Simulation summary

hydroxylated monoclinic ZrO2(-111), with 4.5 bridging OH per nm², surface Zr atom (bonded to 6 O, and to N of the adsorbate; 1.6 Å below the adsorbate-free surface's top heavy atom) beside intact adsorbed NF3, coverage 0.75 per nm² by r2SCAN+rVV10 (remark: at best metastable, as a reacted form is lower) => min. Zr-O bond distance 1.99 Å, maximum Zr–O bond length 2.32 Å, Zr–N(ads) bond length 2.69 Å